compound & space group & case & functional & remark & surface energy [J/m²] & measured \\
\hline
θ-Al$_{2}$O$_{3}$(100) surface & - & - & DFT (r2SCAN) & - & 0.81 & Al2O3 (phase not stated): mean surface energy 0.905 J/m² (face) \\
MnFe$_{2}$(010) surface & Cmcm & - & DFT (r2SCAN) & - & 2.08 & - \\
Ni$_{13}$Pt$_{2}$(100) surface & P$\bar{1}$ & - & DFT (r2SCAN) & - & 2.16 & - \\
Ba3Cd2Sc2P2O5 & I4/mmm & (105) surface & DFT (r2SCAN) & - & 0.79 & - \\
Mn$_{4}$PtAl$_{2}$B$_{4}$O$_{12}$(301) surface & I$\bar{4}$2m & - & r2SCAN+U & may be polar & 1.14 & - \\
Ti$_{3}$W$_{5}$Ru$_{2}$(112) surface & P4/mmm & - & DFT (r2SCAN) & - & 3.37 & - \\
NiRhAl$_{2}$(103) surface & P4/mmm & non-spin-polarized & DFT (r2SCAN) & - & 2.06 & - \\
BiTaO$_{4}$(101) surface & Pnna & - & DFT (r2SCAN) & - & 0.84 & - \\
β-NaFeO$_{2}$(100) surface & - & - & DFT (r2SCAN) & - & 1.10 & - \\
Cd3AsI3 & R3m & (01-12) surface & DFT (r2SCAN) & - & 0.13 & - \\
Y$_{2}$RhSb(302) surface & Pnma & - & DFT (r2SCAN) & - & 1.05 & - \\
AuI(101) surface & P4$_{2}$/ncm & - & DFT (r2SCAN) & - & 0.12 & - \\
TiNb$_{3}$N$_{4}$(110) surface & Pm$\bar{3}$m & - & DFT (r2SCAN) & perhaps lowered by a distortion & 1.84 & - \\
Al$_{2}$GeO$_{5}$(11$\bar{2}$) surface & C2/c & - & DFT (r2SCAN) & - & 1.58 & - \\
MgHgSe$_{2}$(102) surface & I$\bar{4}$2d & - & r2SCAN+rVV10 & - & 0.46 & - \\
ZrTi$_{3}$Mn$_{4}$Fe$_{4}$(110) surface & P$\bar{4}$m2 & - & DFT (r2SCAN) & - & 2.40 & - \\